compound & case & functional & remark & result \\
\hline
oxygen interstitial close to the amorphous Al2O3/amorphous SiO2 interface & 5.5 Å from interface 1 in a-SiO2, bonded to 2 Si for q = +1 and to 2 Si for q = -2 & HSE06 & one site in one model; a metastable level; includes a wider rearrangement of the stack; the defect moves or rebonds away from this site; not converged with the cell's size; its depth differs with its charge; this method missed its lab check & transition level above valence band of amorphous Al2O3 (0/-1) 2.46 eV; transition level below conduction band of amorphous Al2O3 (0/-1) 2.98 eV; transition level above valence band of amorphous SiO2 (0/-1) 2.98 eV; transition level below conduction band of amorphous SiO2 (0/-1) 4.50 eV; transition level above valence band of amorphous Al2O3 (-1/-2) 0.90 eV; transition level below conduction band of amorphous Al2O3 (-1/-2) 4.54 eV \\
an O vacancy near the interface of orthorhombic Hf0.5Zr0.5O2(100) on amorphous Al2O3 & 2.1 Å into the orthorhombic Hf0.5Zr0.5O2 from interface 2, at a site bonded to 1 Hf + 2 Zr & HSE06 & one site in one model; this method missed its lab check & transition level above valence band of amorphous Al2O3 (+1/0) 3.41 eV; transition level below conduction band of amorphous Al2O3 (+1/0) 2.02 eV; transition level above valence band of orthorhombic Hf0.5Zr0.5O2 (0/-2) 5.09 eV; transition level below conduction band of orthorhombic Hf0.5Zr0.5O2 (0/-2) 0.47 eV; transition level above valence band of amorphous Al2O3 (0/-2) 4.58 eV; transition level below conduction band of amorphous Al2O3 (0/-2) 0.86 eV \\
V_O near the Al2O3/In0.5Ga0.5As(001) interface (As-terminated In0.5Ga0.5As) & located 1.8 Å into the amorphous Al2O3 film from interface 1, the upper As-terminated (001) In0.5Ga0.5As surface, bonded to 4 Al atoms & HSE06 & one site in one model; one charge is only metastable; the glass itself may hold the carrier; this method missed its lab check & transition level above valence band of amorphous Al2O3 (0/-2) 5.06 eV; transition level below conduction band of amorphous Al2O3 (0/-2) 0.37 eV; transition level above valence band of In0.5Ga0.5As (-1/-2) 0.90 eV; transition level below conduction band of In0.5Ga0.5As (-1/-2) -0.38 eV; transition level above valence band of amorphous Al2O3 (-1/-2) 4.89 eV; transition level below conduction band of amorphous Al2O3 (-1/-2) 0.54 eV \\